DFT results

At the GGA-PBEsol level, ZrCuSi2 [P4/nmm] (on the lattice of ZrCuGe2) (remark: without LO-TO splitting) shows a highest phonon wavenumber at q = 0 (without LO–TO splitting) of 329 cm-1.